Compound & Space group & System & Theory & Result \\
\hline
Ti3OS & Pnma & no spin & DFT (PBE) & volume 12.6 Å³ per atom \\
YTh2H6 & I4/mmm & - & r²SCAN+rVV10 & volume 12.9 Å³ per atom \\
VReTcP & I-4 & - & r2SCAN meta-GGA & volume 13.3 Å³ per atom \\
RbCuCl2F & C2/c & - & r2SCAN meta-GGA & net magnetic moment 0.00 μB per atom \\
KNiF4 & Cmcm & - & r²SCAN+U & calculated band gap 0.76 eV \\
Sr2Ti2Sb2OF2 & I4/mmm & - & HSE06 hybrid DFT & calculated band gap 0.00 eV \\
CsNbB2O6 & Pmn21 & - & HSE06 hybrid DFT & calculated least direct gap 5.02 eV \\
Lu2CuRuO6 & P21/m & - & r2SCAN meta-GGA & net magnetic moment 0.00 μB per atom \\